DFT results

| Crystal | Space group | Case | Method | Remark | Result |
|---|---|---|---|---|---|
| tetragonal ZrTaCoSi2 | I-4m2 | (100) surface plane, 3.8 Å thin film | PBEsol | - | surface energy 2.01 J/m2 |
| TiMnCoGe | F-43m | neutral Mn-on-Ge antisite, 32-atom cell | optPBE-vdW | doubtful | net spin moment of the cell 3.006 μB; largest spin moment on one atom 2.426 μB |